DFT results

## PtNO2F6 in Cmmm, uniaxial [010] strain of +1.6%
r2SCAN+D3(BJ) results
net magnetic moment μ: 0.10 Bohr magnetons per atom

## ZnEuSbF in P4/nmm, +1.5% shear deformation between [001] and [100]
v2-sregTM results
net magnetic moment μ: 1.74 Bohr magnetons per atom

## CoO2 in R-3m
MS-B86bl results
net magnetic moment μ: 0.33 Bohr magnetons per atom

## Co2NiIn3 in P4/mmm
PBEsol+SOC results
net magnetic moment μ: 0.19 Bohr magnetons per atom

## TaCo2 in Fd-3m, on the lattice of PuCo2
DFT (LDA) results
net magnetic moment μ: 0.24 Bohr magnetons per atom

## CaMnAl6 in P4/mmm
PBEsol+SOC results
net magnetic moment μ: 0.30 Bohr magnetons per atom

## IrVSe4 in C2/m
rev-vdW-DF2 results
net magnetic moment μ: 0.15 Bohr magnetons per atom

## TiVMo2O6 in R3, +1% uniaxial strain along [0001]
DFT-HSE06 results
remark: doubtful
net magnetic moment μ: 0.10 Bohr magnetons per atom

## CrAs2Se6 in R3
DFT-HSE06 results
net magnetic moment μ: 0.22 Bohr magnetons per atom

## Rh3Mn2In in P4/mmm, uniaxial [001] strain of -1.6%
DFT-PBEsol results
net magnetic moment μ: 1.37 Bohr magnetons per atom

## Pt2Co2Ir in P4/n
BEEF-vdW results
net magnetic moment μ: 0.92 Bohr magnetons per atom

## Co3Pd in P63/mmc, spin-parallel state
DFT (LDA) results
net magnetic moment μ: 1.40 Bohr magnetons per atom

## Tl2CuMnCl6 in C2/m, spins parallel
DFT-HSE06 results
net magnetic moment μ: 0.40 Bohr magnetons per atom

## AlTl2Mn5 in I4/mmm
DFT-PBEsol results
remark: not the ground state
net magnetic moment μ: 1.29 Bohr magnetons per atom

## ReMo4S9Te in Cm
mBEEF results
net magnetic moment μ: 0.03 Bohr magnetons per atom

## C14H20CuF12N2O2 in P2/c, at 1.5 GPa
LDA+U results
net magnetic moment μ: 0.02 Bohr magnetons per atom

## manganese disulfide in P-3m1
r2SCAN+rVV10 results
net magnetic moment μ: 1.00 Bohr magnetons per atom

## RuNaO3 in P21/m
DFT-HSE06 results
net magnetic moment μ: 0.20 Bohr magnetons per atom

## AlCo3 in Pm-3m, -1.5% biaxial strain in the (001) plane
HLE17 results
net magnetic moment μ: 1.06 Bohr magnetons per atom

## GaFe5V4 in P4/mmm
DFT-r2SCAN results
remark: doubtful
net magnetic moment μ: 0.47 Bohr magnetons per atom

## VFe2Ni5 in I4/mmm
rev-vdW-DF2 results
remark: doubtful
net magnetic moment μ: 0.75 Bohr magnetons per atom

## NiPdPtCr in P2/m
DFT-PBEsol results
remark: not the ground state
net magnetic moment μ: 0.81 Bohr magnetons per atom

## VHf2S2Se4 in Cm
rev-vdW-DF2 results
net magnetic moment μ: 0.13 Bohr magnetons per atom

## AlCo4Mn3 in Cmmm, +2.25% equibiaxial strain in (001), other strain components zero
DFT-PBEsol results
net magnetic moment μ: 1.51 Bohr magnetons per atom